Calculated properties

o-hafnia [No. 29], pair made of an oxygen self-interstitial and silicon incorporated on the hafnium sublattice (O(i)–Si(Hf)), charge -1, spin 1/2, about C1 symmetry, nucleus: Hf with 8 O at 2.08 to 2.36 Å, 2.13 Å from the atom with the most spin / PBEsol on HSE06 geometries (remark: this charge is never the stable one; the electron may be partly the host's own) / atomic spin population (Voronoi partitioning): -0.009 electrons
aluminum nitride, palladium incorporated on the aluminum sublattice (Pd(Al)), charge +2, spin 1/2, about Cs symmetry, nucleus: Pd with 4 N at 1.96 to 2.00 Å, part of the defect and with the most spin / PBEsol on HSE06 geometries / atomic spin population (Voronoi partitioning): 0.344 electrons